## pristine am-InGaZnO$_{4}$ surface, surface O atom (bonded to Ga and In, and to In of the adsorbate; 0.2 Å below the adsorbate-free surface's top heavy atom) beside intact adsorbed InCl3, 0.86 nm⁻² coverage
r2SCAN ΔSCF on r2SCAN+rVV10 geometries results
remark: its lab check passed, but had no case like this; one small patch, and a learned potential made the glass
binding energy E$_{b}$ of the oxygen 1s level with respect to the vacuum level of the surface without adsorbates (calibrated to one measured line): 536.23 eV
O 1s CLS relative to the substrate component: 0.20 eV
initial-state component of the O 1s binding energy shift with respect to the substrate line: 0.02 eV
O 1s final-state shift vs. the substrate line: 0.18 eV

## H-capped silicon (100)-(2×1) surface, one H on each atom of the dimers, reaction Si-H* + butanal → Si-(butanal·H)*, 1.18 nm² supercell
r2SCAN+rVV10 results
d_H-C (new bond, product state): 1.10 Å
d_O-Si (new bond, product state): 1.65 Å

## a-In–Ga–Zn–O with cation ratio In:Ga:Zn = 5:1:3, In atom (bonded to 5 O; to 6 O without the defect; 2.44 Å from the defect) at an O vacancy (charge +2; the missing O was bonded to 4 In; nearest metals In at 2.2 Å, In at 2.4 Å, In at 2.4 Å, In at 2.4 Å and Zn at 3.6 Å)
DFT (r2SCAN) results
remark: not checked against measurements; a learned potential made the glass; without the cell's charged background, about 0.2 eV higher per unit of positive charge; with the core hole its sign may differ
initial-state chemical shift of the In 1s binding energy from its mean in the defect-free film: 0.15 eV
In 1s binding energy shift without final-state effects, relative to the same atom in the absence of the defect: 0.22 eV

## amorphous SiO2 with 4.1 OH per nm², etch step (*O)2SiF(OH) + H2O(g) → (*O)SiF(OH)2 + *OH (H2O breaking the Si-O back bond), at a site where one Si atom starts bonded to F at 1.59, O at 1.59, O at 1.61, O at 1.63 Å, 1.45 nm² cell
ωB97M-V//r2SCAN+rVV10 results
remark: r2SCAN+rVV10 missed its lab check on barriers; one patch of a glass that a learned potential made; one site of one small amorphous model; the reference surface relaxed to a lower form; the surface is metastable, as it has a lower form
activation energy from the adsorbed state: 1.50 eV
energy of the TS referenced to the separated reactants: 0.73 eV
barrier height for the reverse reaction: 0.86 eV

## amorphous oxide of In and Zn in the atomic ratio 1:1, O atom (bonded to 3 In and 1 Zn; 2.72 Å from the defect) at interstitial H (charge -1; as H on metal; nearest metals Zn at 1.7 Å, Zn at 1.8 Å, In at 2.2 Å, Zn at 3.3 Å and Zn at 3.3 Å)
HSE06 on r2SCAN geometries results
remark: such values missed their lab check; a learned potential made the glass; usually not the lowest form at this charge; includes a lasting rearrangement of the glass; the sign means little, as η is near 1
¹⁷O QCC (C_Q): -2.45 MHz

## bare m-HfO$_{2}$(001) surface, etch step CCl4(g) → CCl3 (near the surface, with no covalent bond to it) + Cl (on 2 Hf), where the CCl3 is held as a cation (CCl4 breaking its C-Cl bond), 1.06 nm² surface cell
transition-state theory on RPBE//r2SCAN+rVV10 results
remark: not checked against measurements; the surface is metastable, as it has a lower form
log10 of the rate per vacant site in s⁻¹ for barrier crossing from the gas phase, 1 Torr and 25 °C: -17.6
log10 of the rate per vacant site in s⁻¹ for barrier crossing from the gas phase, 1 Torr and 250 °C: -9.2
log10 of the rate per vacant site in s⁻¹ for barrier crossing from the gas phase, 1 Torr and 600 °C: -4.6

## gaseous Te(NMe2)⁻, singlet, anion of: (dimethylamido)tellurium
ωB97X-D3(BJ) results
zero-point energy: 2.213 eV

## reaction SiFClI2(g) + e⁻ → SiFI2⁺(g) + Cl(g) + 2e⁻
r2SCAN-D4//ωB97X-D3(BJ) results
remark: not checked against measurements
thermodynamic threshold energy at 0 K: 12.07 eV

## the gas-phase reaction La(dmamp)3 → La(dmamp)2 + dmamp, dmamp: 1-dimethylamino-2-methyl-2-propoxo
a collision-limit estimate on ωB97M-V//PBE0-D3(BJ) results
remark: not checked against measurements; the functionals disagree widely
log10 of the upper-bound first-order rate constant (s⁻¹) in the high-pressure limit at 200 °C: -36.9
log10 of the upper-bound first-order rate constant (s⁻¹) in the high-pressure limit at 300 °C: -26.7
log10 of the upper-bound first-order rate constant (s⁻¹) in the high-pressure limit at 400 °C: -19.5

## gas-phase dissociative ionization e⁻ + PCl2(OiPr) → PCl2 + OiPr⁺ (rearranged) + 2 e⁻
ωB97M-V//ωB97X-D3(BJ) results
remark: not checked against measurements
thermodynamic threshold energy at 0 K: 9.42 eV

## N(CH$_{3}$)$_{3}$* → CH$_{3}$N(CH$_{2}$)CH$_{3}$* + H* on Co(0001)
rev-vdW-DF2 results
remark: not checked against measurements
reaction energy with each species adsorbed separately: -0.13 eV

## the aqueous cleavage of the Hf-O bond of Hf(OH)3-OHf(OH)3 (a cluster model of HfO2) by HF2⁻, 2 further explicit waters, etchant at 1 mol/L, a path on which the metal first binds the new group
ωB97M-V/C-PCM//B3LYP-D4 results
remark: this method missed its lab check; includes the metal's uptake of water; the metal may hold too few waters; forms with a further bridge, which can be much lower, were left out
IM3 free energy (ΔG) measured from the separate reactants at 25 °C with a new group other than water attached to the metal before bond cleavage: -232.7 kJ mol⁻¹
fourth transition-state free energy with respect to infinitely separated reactants (hafnium–oxygen bond cleavage, 25 °C): -159.1 kJ mol⁻¹
Gibbs free energy change from the separated reactants to the product complex at 25 °C: -174.8 kJ mol⁻¹

## C14 ScOs$_{2}$, after r2SCAN structural relaxation
HSE06 + Boltzmann transport with a constant mean free path results
remark: not checked against measurements
transverse orbital magnetoresistance Δρ/ρ at Bλ = 100 T nm (averaged over three axes): 1.4 %
transverse orbital magnetoresistance Δρ/ρ at Bλ = 1000 T nm (averaged over three axes): 39 %
longitudinal orbital magnetoresistance Δρ/ρ at Bℓ = 100 T nm, averaged over three axes: 0.62 %
longitudinal orbital magnetoresistance Δρ/ρ at Bℓ = 1000 T nm, averaged over three axes: 14 %

## polar orthorhombic (Pca21) HfO2 with Gd on 6.25% of the cation sites, Ce on 3.12% of the cation sites and compensating vacancies on 1.56% of the O sites, stress-free, one quasi-random Hf29Gd2CeO63 cell
r2SCAN+rVV10 results
remark: not checked against measurements
isotropic aggregate bulk modulus, (K$_{V}$ + K$_{R}$)/2: 217 GPa
Hill average of the shear modulus, μ$_{H}$: 107 GPa

## reaction TaCl$_{4}$I(g) + e⁻ → TaCl$_{3}$I⁺(g) + Cl(g) + 2e⁻
CCSD(T)//ωB97X-D3(BJ) results
remark: not checked against measurements
thermodynamic threshold energy at 0 K: 10.51 eV

## SiH3SiH2 adsorbed on Si/Ti-terminated C54-TiSi2(131) (axes a < b < c)
rev-vdW-DF2 results
remark: this method missed its lab check; an adsorbate has partly split
formation energy referenced to gas-phase SiH$_{4}$ and H$_{2}$: -2.00 eV